Simulation summary

## Ta2CaO4 [Pbcm, No. 57]
HSE06 results
E_f: -2.76 eV/atom

## Ti2ScB4C [R-3m, No. 166]
r²SCAN results
electrical resistivity due to phonon scattering at 300 K in the direction of highest conductivity, calculated with r²SCAN: 11.00 micro-ohm cm

## ordered AgIn0.5Al0.5Te2 [Pmn21, No. 31]
r²SCAN results
G: 15 GPa
E-modulus: 40 GPa

## CuNiCaP2 [P4/nmm, No. 129], (103) slab, spin polarisation off
r²SCAN results
work function: 3.86 eV